r2SCAN+rVV10 gives the reaction P=O + H2 → P(H)-OH of one molecule with one P=O bond in borophosphosilicate glass with three B and two P to 14 Si (modelled as Si28B6P4O75) (at one 1.45 Å bond picked as typical, with the attacked P bonded to O at 1.45, O at 1.57, O at 1.57 and O at 1.58 Å, and the double bond's O to 1 P, at the transition state) (remark: the glass is a bond-switching model) an imaginary frequency ωi of the unstable mode in an otherwise rigid glass of 1470 cm^-1, a distance between the attacked P and the O of the double bond of 1.55 angstrom, a d(P–H) between the attacked atom and the attacking atom from the molecule of 1.86 angstrom, a d(H_attacking–H_transferred) of 1.11 angstrom and an O–H distance for the double-bonded O and the transferred H of 1.18 angstrom.
r2SCAN+rVV10 gives the reaction Ge-Se + NH3 → Ge-NH2 + H-Se of one molecule with one Ge-Se bond in non-crystalline GeSe2 (at one 2.37 Å bond picked for a low transition state, with the attacked Ge bonded to 4 Se, and the leaving Se to 2 Ge at an angle of 101° to the bond, at the transition state) (remark: a learned potential made the glass; a higher saddle may lie on the way) an imaginary frequency ωi of the unstable mode in an otherwise rigid glass of 113 cm^-1, a Ge–Se distance for the scissile bond (attacked to departing atom) of 4.01 angstrom, a Ge–N distance (attacked atom to the molecule's N) of 1.82 angstrom, an internuclear distance r from the transferred H to the N of the attacking molecule of 2.82 angstrom and a d(Se_leaving–H_transferred) of 1.48 angstrom.
r2SCAN+rVV10 gives the reaction Zn-O + CH3OH → Zn-OCH3 + H-O of one molecule with one Zn-O bond in non-crystalline InGaZnO4 (at one 1.99 Å bond picked as typical, with the attacked Zn bonded to 5 O, and the leaving O to 3 Zn and 1 Ga at angles of 101°, 105° and 132° to the bond, at the transition state) (remark: a learned potential made the glass; other bonds change too; a higher saddle may lie on the way) an imaginary frequency ωi of the unstable mode in an otherwise rigid glass of 188 cm^-1, a Zn–O distance for the scissile bond (attacked to departing atom) of 2.80 angstrom, a Zn–O distance (attacked atom to the molecule's O) of 2.04 angstrom, an internuclear distance r from the transferred H to the O of the attacking molecule of 1.01 angstrom and a d(O_leaving–H_transferred) of 1.55 angstrom.
r2SCAN+rVV10 predicts that the reaction Si-N + CH3OH → Si-OCH3 + H-N of one molecule with one Si-N bond in H-containing amorphous SiBCN (8 at.% H, simulated as Si28B24N54C8H10) (at one 1.84 Å bond picked for a low transition state and for a low product, with the attacked Si bonded to 4 N, and the leaving N to 3 Si at angles of 108° and 129° to the bond, at the transition state) (remark: the glass is a bond-switching model) has an imaginary frequency ωi of the unstable mode in an otherwise rigid glass of 118 cm^-1, a Si–N distance for the scissile bond (attacked to departing atom) of 2.47 angstrom, a Si–O distance (attacked atom to the molecule's O) of 1.83 angstrom, an internuclear distance r from the transferred H to the O of the attacking molecule of 1.00 angstrom and a d(N_leaving–H_transferred) of 1.71 angstrom.